Calculated properties

| Formula | System | Method | Remark | Desorption energy of both gaseous products [eV] |
|---|---|---|---|---|
| amorphous SiO2 surface bearing 4.1 Si-CH3 groups per square nanometer | etch step (*O)2Si(CH3)2 + HF(g) + NH3(g) → (*O)2SiF(CH3) + CH4(g) + NH3(g) (HF replacing CH3, with NH3 as the proton's relay), attack on the 1.84 Å bond of the Si with pre-reaction bonds to O (1.64, 1.65 Å) and C (1.84, 1.85 Å), in a cell of 1.45 nm² | RPBE//r²SCAN+rVV10 | not checked against measurements; a better way to the gas may need less; may include the release of crowding strain; one patch of a glass that a learned potential made; one site of one small amorphous model | -0.12 |
| amorphous Al2O3 surface bearing 7.2 OH per square nanometre | etch step *Al + *OH + HF(g) + H2O(g) → *Al-F + H2O(g) + H2O(g) (HF turning OH into H2O, with H2O as the proton's relay), 1.11 nm² slab cell | RPBE//r²SCAN+rVV10 | not checked against measurements; a better way to the gas may need less; one patch of a glass that a learned potential made; the surface is metastable, as it has a lower form | 0.07 |
| amorphous HfO2 with 6.7 OH per nm² | etch step *Hf + *OH + HF(g) + H2O(g) → *Hf-F + H2O(g) + H2O(g) (HF turning OH into H2O, with H2O as the proton's relay), 1.19 nm² cell | r²SCAN+rVV10 | not checked against measurements; a better way to the gas may need less; one patch of a glass that a learned potential made | 1.27 |